{"compound": "trigonal Mo1 N4 Ta1 W2", "space_group": "#164", "system": "bismuth dopant on a tantalum site, 1 out of 4", "method": "PET-MAD-S 1.6 (machine-learned potential)", "substitution energy E_sub [eV]": 6.42}
{"compound": "TiTaRuCo", "space_group": "P4mm", "system": "(110) surface, 8.6 Å film", "method": "CHGNet 0.3.0 (machine-learned potential)", "surface energy per unit area [J/m²]": 1.11}